SnPbGe2 (Cc); PBEsol; V/N: 30 Å³/atom
Te2O2SeS (Pm), -1% (001) biaxial strain; rev-vdW-DF2 (remark: doubtful: it relaxed to a cell whose proportions differ from the given one's by over 8%); optical absorption threshold at 10 per micron: 1.873 eV; reflectance at 589 nm: 46.89 %; n at 589 nm: 5.053; extinction coefficient κ (λ = 589 nm): 1.191; n at 193 nm: 1.051; extinction coefficient κ (λ = 193 nm): 1.502
Rb2KAg3Sb2 (R-3m); PBEsol+D3 (remark: doubtful: it includes the strain energy of another functional's geometry); formation enthalpy: -0.2 eV atom⁻¹
Ta3W2Mo3 (Immm), uniaxial strain ∥ [010]: +0.8%; EAM (force field); strain energy per atom: 0.929 meV per atom; uniaxial stress (tension positive): 2.252 GPa